First-principles data

r2SCAN with HSE06 band edges run on CaBi6V4O20 [P-1], Pm on Ca's site (remark: further charges may be stable) finished: emission width at 300 K (hole capture at charge 0) = 0.68 eV
DD-RSH-CAM run on Y3ScO6 [#148], O vacancy, Wyckoff site 18f, x = 0.03, y = 0.21, z = 0.4 (remark: further charges may be stable) finished: emission width at 300 K (hole capture at charge +1) = 0.63 eV
r2SCAN with HSE06 band edges run on Ba6SnNb4O18 [R-3m], Nd on Ba's site, site 6c at 0 0 0.09 (remark: further charges may be stable) finished: emission width at 300 K (hole capture at charge 0) = 0.65 eV
DD-RSH-CAM run on monoclinic lanthanum dititanate, Ti interstitial finished: emission width at 300 K (hole capture at charge +3) = 0.81 eV
r2SCAN with HSE06 band edges run on α-strontium aluminate, Li dopant on a Sr site, on the 2a site, fractional coordinates 0.2, 0, 0.03 (remark: further charges may be stable) finished: emission width at 300 K (electron capture at charge 0) = 0.75 eV
r2SCAN with HSE06 band edges run on CuZn2AlSe4 [#121], Se vacancy finished: emission width at 300 K (hole capture at charge -1) = 0.35 eV
r2SCAN with HSE06 band edges run on Sr6TiO8 [Fm-3m], Li on Sr's site finished: emission width at 300 K (electron capture at charge 0) = 0.67 eV
r2SCAN with HSE06 band edges run on rhombohedral LaOF [R-3m], Mg on La's site (remark: further charges may be stable) finished: emission width at 300 K (electron capture at charge 0) = 0.75 eV